Calculated properties

alpha-Al2O3, Ga–Cu defect pair (Ga_{Al}–Cu_{i}), charge +3, spin 1, about C1 symmetry, nucleus: Al with 6 O at 1.80 to 1.99 Å and 1 Cu at 2.28 Å, 2.28 Å from the atom with the most spin by DD-PBE0 on HSE06 geometries (remark: the isotropic part lacks core polarization) → isotropic component of the aluminum-27 hyperfine interaction -6.27 MHz, ²⁷Al dipolar hyperfine coupling b (A_∥ = a_iso + 2b) 0.63 MHz
AlN, Ca–Hf defect pair (Ca_{Al}–Hf_{Al}), charge +1, spin 1/2, about C1 symmetry, nucleus: Al with 4 N at 1.85 to 1.90 Å, 1.9 Å from the atom with the most spin, the lower in isotropic coupling's size of 2 such by DD-PBE0 on HSE06 geometries (remark: the isotropic part lacks core polarization) → isotropic component of the aluminum-27 hyperfine interaction -27.0 MHz, ²⁷Al dipolar hyperfine coupling b (A_∥ = a_iso + 2b) 0.77 MHz